A free-standing 2D crystal of Se2 W1 was studied in GGA-PBEsol, where its CBM depth below vacuum equals 3.55 eV.
Within PBE0@PBE, a free-standing 2D crystal of S8 Sn3 Zr1 (+1.5% uniaxial strain in its plane, at right angles to a shortest lattice vector, other dimensions held) is found to have a CBM depth below vacuum of 5.34 eV.
A free-standing 2D crystal of Mo1 S4 W1 was studied in GGA-PBEsol, where its CBM depth below vacuum equals 4.17 eV.
Within GGA-PBE, a free-standing 2D crystal of Cl1 O1 Y1 (on the lattice of BiOCl) is found to have a CBM depth below vacuum of 2.82 eV.
Within HSE03, a sheet of CrSiTe3 is found to have a CBM depth below vacuum of 4.17 eV.
Within r2SCAN meta-GGA, a free-standing 2D crystal of Cr1 Ge2 Mo1 Te6 is found to have a CBM depth below vacuum of 4.76 eV.
Within GGA-PBE, a free-standing 2D crystal of Mo1 O10 V2 W1 is found to have a CBM depth below vacuum of 5.45 eV.
A free-standing 2D crystal of In1 Se1 was studied in vdW-DF-C09, where its CBM depth below vacuum equals 4.32 eV.
A sheet of HfSTe (-0.5% biaxial strain in its plane) was studied in r2SCAN meta-GGA, where its CBM depth below vacuum equals 4.63 eV.
Within r2SCAN meta-GGA, a free-standing 2D crystal of S2 Sn1 is found to have a CBM depth below vacuum of 5.15 eV.
Within GGA-PBE, a free-standing 2D crystal of Bi1 Sb3 Se2 Te4 is found to have a CBM depth below vacuum of 4.46 eV.
A free-standing 2D crystal of Pt2 S2 Se4 Ti1 (+1% uniaxial strain along a shortest lattice vector) was studied in GGA-PBE (remark: doubtful), where its CBM depth below vacuum equals 4.91 eV.
A free-standing 2D crystal of Bi1 Sb1 Se3 was studied in GGA-PBEsol, where its CBM depth below vacuum equals 5.02 eV.
Within GGA-PBE, a free-standing 2D crystal of Mo1 S1 Se1 (remark: doubtful) is found to have a CBM depth below vacuum of 3.72 eV.
A free-standing 2D crystal of S1 Se1 Sn1 was studied in DFT-LDA (remark: doubtful), where its CBM depth below vacuum equals 5.97 eV.
A free-standing 2D crystal of S4 Sn1 Zr1 was studied in HSE06 hybrid DFT, where its CBM depth below vacuum equals 6.03 eV.